First-principles data

Within RPBE//rev-vdW-DF2, the bond scission of adsorbed Mo(PF3)4 that gives Mo(PF3)3* and PF3* on Si-terminated MoSi2(112) with the tetragonal crystal structure (remark: this method puts whole depositions too far uphill; the surface itself rearranges) is found to have a reaction energy (each species adsorbed separately) of -0.42 eV.